Formula  System  Functional  Remark  Result
4H-CSi  F-N pair (F_C–N_C), 4H polytype, charge +1, spin 1/2, on the hexagonal site of C and the quasi-cubic site of C, about C1 symmetry, nucleus: Si with 3 C at 1.87 to 1.98 Å, 3.21 Å from the atom with the most spin  DD-PBE0 on HSE06 geometries  this charge is never the stable one  net spin within the atom's Voronoi cell 0.101 electrons
Si  Ge-Zn pair (Ge_Si–Zn_Si), charge -1, spin 1/2, about Cs symmetry, nucleus: Si with 4 Si at 2.36 Å, 5.91 Å from the atom with the most spin, mean of 2 alike  HSE06 hybrid DFT  sensitive to the k-mesh  net spin within the atom's Voronoi cell 0.014 electrons; s-orbital spin population in the atom's PAW sphere 0.001 electrons; Np↑ − Np↓ in the atom's PAW sphere 0.005 electrons; d contribution to the site's PAW-sphere spin magnetisation 0.001 electrons